Calculated properties

With r2SCAN, we obtain for CsLiRu2O8 (C2/m) an average ruthenium spin moment with its induced spin polarisation included of 1 μ_B.